| compound | symmetry | system | functional | result | experimental value |
|---|---|---|---|---|---|
| NpLi₂Te₂ | I4/mmm, #139 | - | PBE | total magnetic moment per atom 1.00 μ_B/atom | - |
| RhNi₃Zr₄ | Amm2, #38 | - | r²SCAN | E_form -0.55 eV atom⁻¹ | - |
| Mn3ReO6 | P21/c | - | r2SCAN+U | crystal density 6.73 g/cm3; ΔE vs. competing phases 27 meV atom⁻¹ | - |
| Mn₃Ge₂O₉H₄ | P31m, #157 | - | r2SCAN+rVV10 | E_form -1.64 eV atom⁻¹ | - |
| Cd3Cr2O6 | C2/m | - | r2SCAN+U | crystal density 6.69 g/cm3; ΔE vs. competing phases 119 meV atom⁻¹ | - |
| PuPb₂O₄ | P4/nmm, #129 | - | r2SCAN+rVV10 | average volume per atom 16.9 Å^3/atom | - |
| TaTiTe₄ | P6₃/mmc, #194 | - | r2SCAN+rVV10 | crystal density 7.51 g/cm3; ΔE vs. competing phases 14 meV atom⁻¹; cohesive energy of the solid 4.49 eV atom⁻¹; DOS(E_F) 0.45 per eV per atom | - |
| Co₁₁V₄Si₅ | I4/m, #87 | - | r²SCAN | E_form -0.43 eV atom⁻¹ | - |
| K2O2 | Cmce | no spin | r²SCAN | E_form -1.18 eV atom⁻¹ | K2O2 (Cmce): formation enthalpy = -494.1 kJ/mol (298.15 K) |
| Ti₂Cs₃Cl₉ | P6₃/mmc, #194 | - | r2SCAN+rVV10 | E_form -2.25 eV atom⁻¹ | - |
| Be₄CuTi | Cmmm, #65 | - | r²SCAN | average volume per atom 10.0 Å^3/atom | - |
| BiAuSr | P6₃mc, #186 | - | r²SCAN | crystal density 9.13 g/cm3; cohesive energy of the solid 3.35 eV atom⁻¹; DOS(E_F) 0.04 per eV per atom | - |
| chalcopyrite silver gallium disulfide | I-42d, #122 | - | HSE06 | calculated minimum vertical gap between the valence and conduction bands 2.29 eV | band gap = 2.75 eV (chalcopyrite) |
| CrTlF₃ | I4/mcm, #140 | - | r²SCAN | E_form -2.43 eV atom⁻¹ | - |
| Sc2RhIn8 | P4/mmm | - | r²SCAN | crystal density 7.59 g/cm3; ΔE vs. competing phases -1 meV atom⁻¹; cohesive energy of the solid 3.41 eV atom⁻¹; DOS(E_F) 0.35 per eV per atom | - |
| Tl3InS4 | P-3m1 | - | HSE06 | calculated energy gap 0.48 eV | - |